{"compound": "P in a void of the film (site 1, with 1 Ti, 2 Ge and 4 Si as neighbours) at a contact of amorphous Ti0.50(Si,Ge)0.50 on Si0.5Ge0.5, sample 14", "method": "PET-MAD (a learned potential, unrelaxed)", "dopant segregation energy referenced to the bulk [eV]": 3.11}
{"compound": "site-to-site hopping of arsenic along the Si⁰–Si²⁺–O linkage at the SiO2/Si(111) boundary (model A, entry 8, Si–Si bond of 2.41 Å, Si–O–Si bond angle of 130°)", "method": "r2SCAN (CP2K, on a learned potential's structure)", "formation energy with respect to the atom in crystalline silicon [eV]": 1.32, "hop reaction energy (E_FS − E_IS) [eV]": 1.29}
{"compound": "Mo Σ17(410) GB + one Mo vacancy (tight site)", "method": "r2SCAN meta-GGA", "segregation energy per defect [eV]": -3.01, "grain boundary energy per unit area [J m⁻²]": 2.17, "excess volume V_ex [angstrom]": 0.259, "area-specific resistance [fΩ m²]": 0.579}
{"compound": "Ga_Si at the a-Ti0.50(Si,Ge)0.50/Si0.5Ge0.5 interface (wide sample 3, layer 5, site 3, nearest neighbors: 1 Ge, 3 Si)", "method": "HSE06 + SOC", "dopant segregation energy referenced to the bulk [eV]": -0.235, "electron barrier height shift [eV]": 0.407}
{"compound": "chemisorbed oxygen on two monolayers of Ir on Rh(111) at -3.7% strain", "method": "the mean of r2SCAN and BEEF-vdW", "O adatom adsorption energy (1/4 ML) [eV]": -1.39, "oxygen adsorption energy for the coverage step from 1/4 to 1/2 ML [eV]": -1.04, "ΔΦ at 1/4 ML [eV]": 0.46, "frequency of the oxygen vibration normal to the surface at 1/4 ML coverage [cm-1]": 530, "layer inversion energy for the two outermost layers under adsorbed oxygen [eV/atom]": 0.00}
{"compound": "interstitial In in the amorphous film of an a-Ti0.33(Si,Ge)0.67/Si0.5Ge0.5 contact (site 1, 4 Ge and 3 Si neighbors, sample 1)", "method": "r2SCAN (VASP, relaxed, spin orbit: False)", "dopant segregation energy referenced to the bulk [eV]": -0.664, "electron barrier height shift [eV]": -0.0921, "dopant-induced volume change [Å³]": 5.96}
{"compound": "In-for-Si substitution at plane 2, site 2 (4-fold coordinated by Si) in a-Ti0.33Si0.67-on-Si contact sample 4", "method": "a tunnelling model on r2SCAN (VASP, relaxed, spin orbit: False)", "log10(ρc [Ω·cm²])": -9.25}
{"compound": "Σ = 3 (112) boundary in molybdenum with carbon occupying interstice 2 (3-fold cell)", "method": "r2SCAN (our DFT code, on a learned potential's structure, coarse mesh)", "segregation energy per defect [eV]": -1.49}
{"compound": "a (11-24) grain boundary in Ru with B in hole 1 and B in hole 2", "method": "r2SCAN (CP2K, on a learned potential's structure)", "area-specific resistance [fΩ m²]": 0.6478}
{"compound": "F3Si-OCF3 + HCOF (exchange)", "method": "OrbMol (a learned potential, on PBE0 structures)", "activation energy E_a [eV]": 1.361, "reaction energy ΔE [eV]": -0.379}
{"compound": "Na hopping along O-Sb(for Si⁴⁺)-NH(for O) in amorphous SiO2, model D (around 16: Si-O-Si 115° and 123°)", "method": "PET-MAD (a learned potential)", "formation energy with respect to the atom in crystalline silicon [eV]": -4.52, "hop reaction energy (E_FS − E_IS) [eV]": 0.347}
{"compound": "atomic oxygen on the Re monolayer supported on Ir/Pd(111) at a strain of -4.9%", "method": "RPA (VASP)", "O adatom adsorption energy (1/4 ML) [eV]": -3.12}
{"compound": "a (11-23) grain boundary in Ru, second form, with S in hole 1", "method": "r2SCAN (our DFT code, on a learned potential's structure, lead ang: 28)", "area-specific resistance [fΩ m²]": 0.6801}
{"compound": "phosphorus dopant replacing silicon at film site 4, next to 5 Ti and 3 Si atoms, in sample 14 of an amorphous Ti0.50Si0.50 contact to silicon", "method": "HSE06 + SOC", "dopant segregation energy referenced to the bulk [eV]": -0.983, "electron barrier height shift [eV]": 0.013}
{"compound": "Ru (10-12) GB with C and S co-segregated to interstice 2 and the compressed substitutional site respectively", "method": "PET-MAD (a learned potential, grain ang: 18, relaxed ang: 13)", "segregation energy per defect [eV]": -0.663, "excess volume V_ex [angstrom]": 0.961}
{"compound": "+1%-strained W(1 ML)/Ru(0001) surface with adsorbed oxygen", "method": "BEEF-vdW (Quantum ESPRESSO)", "O adatom adsorption energy (1/4 ML) [eV]": -4.03, "ΔΦ at 1/4 ML [eV]": 0.00}
{"compound": "the insertion of CHCl into H3C-SiH3", "method": "OrbMol (a learned potential, on PBE0 structures)", "insertion barrier relative to separated reactants [kJ mol⁻¹]": 13.13, "ΔE_rxn [kJ mol⁻¹]": -348.80, "singlet-triplet energy gap ΔE_ST of the attacker [kJ mol⁻¹]": 23.38}
{"compound": "B(OH) + H3Si–SiH3 insertion reaction", "method": "CCSD(T) (Psi4, jul-cc-pV(D+d)Z)", "ΔE_rxn [kJ mol⁻¹]": -165.80, "singlet-triplet energy gap ΔE_ST of the attacker [kJ mol⁻¹]": 287.11}
{"compound": "chemisorbed O on 1 ML Zn/Ru(0001)", "method": "PET-MAD (a learned potential)", "O adatom adsorption energy (1/4 ML) [eV]": -3.14, "oxygen adsorption energy for the coverage step from 1/4 to 1/2 ML [eV]": -2.65, "ΔE_ads(O, 1/2 → 1 ML) [eV]": -0.366, "frequency of the oxygen vibration normal to the surface at 1/4 ML coverage [cm-1]": 416}
{"compound": "As-for-Si substitution at plane 3, site 3 (4-fold coordinated by Si) in a-Y0.33Si0.67-on-Si contact sample 4", "method": "HSE06 (VASP, unrelaxed)", "dopant segregation energy referenced to the bulk [eV]": -0.329, "electron barrier height shift [eV]": -1.10}
{"compound": "O/Ru(0001) adsorption system", "method": "RPA (GPAW)", "O adatom adsorption energy (1/4 ML) [eV]": -2.83, "oxygen adsorption energy for the coverage step from 1/4 to 1/2 ML [eV]": -2.27, "ΔE_ads(O, 1/2 → 1 ML) [eV]": -1.64}
{"compound": "chemisorbed O on 1 ML V/Re(0001)", "method": "HSE06 (VASP)", "remark": "may be unconverged", "ΔΦ at 1/4 ML [eV]": -0.01}
{"compound": "Pt hopping along Si⁴⁺-O-Si⁴⁺ in amorphous SiO2, model A (across 6: Si-O-Si 126°) at -4.0% strain", "method": "PET-MAD (a learned potential)", "hop reaction energy (E_FS − E_IS) [eV]": -0.742, "migration barrier [eV]": 0.873}
{"compound": "Al for Si in plane 2 (site 1, with 4 Si as neighbours) at a contact of amorphous Ni0.50Si0.50 on Si, sample 1", "method": "PET-MAD (a learned potential, unrelaxed)", "dopant segregation energy referenced to the bulk [eV]": -0.15}